We ran DD-PBE0 on HSE06 geometries on a substitutional vanadium impurity in diamond (C) (charge 0, spin 1/2, about D2d symmetry, nucleus: C with 4 C at 1.51 to 1.56 Å, 2.56 Å from the atom with the most spin, mean of 4 alike) and found that its isotropic ¹³C hyperfine coupling constant is 0.54 MHz, its anisotropic ¹³C HFC A_aniso (A∥ = A_iso + 2A_aniso) is 0.98 MHz and its Voronoi atomic spin population ρ is 0.002 electrons.
We ran DD-PBE0 on HSE06 geometries on interstitial Mo in 4H-SiC (P63mc) (4H polytype, charge +3, spin 3/2, about C3v symmetry, nucleus: C with 4 Si at 1.84 to 1.90 Å, 3.97 Å from the atom with the most spin, mean of 3 alike) (remark: the ground state is unsure) and found that its isotropic ¹³C hyperfine coupling constant is 4.65 MHz, its anisotropic ¹³C HFC A_aniso (A∥ = A_iso + 2A_aniso) is 0.92 MHz and its Voronoi atomic spin population ρ is 0.022 electrons.